Simulation summary

crystal	symmetry	theory	remark	result
B4P2AsSb	P-4m2	r²SCAN	-	minimum optical phonon frequency ω_min at the Γ point (imaginary modes negative) 131.9 cm⁻¹; directionally averaged lattice thermal conductivity κ_L at 300 K 201.0 W/mK; in-plane (⊥ c) lattice thermal conductivity at 300 K 246.9 W/mK; κ_L along the c axis at 300 K 109.3 W/mK; direction-averaged lattice contribution to the thermal conductivity at 300 K with every element isotopically pure 244.1 W/mK
PtPdSn	C2/m	r²SCAN	-	minimum optical phonon frequency ω_min at the Γ point (imaginary modes negative) 49.74 cm⁻¹
B19 VPt	-	HSE06	-	minimum optical phonon frequency ω_min at the Γ point (imaginary modes negative) -42.64 cm⁻¹
Mn2FeZn	P4/mmm	HISS	doubtful: it relaxed to a cell whose proportions differ from the given one's by over 8%	minimum optical phonon frequency ω_min at the Γ point (imaginary modes negative) 137.7 cm⁻¹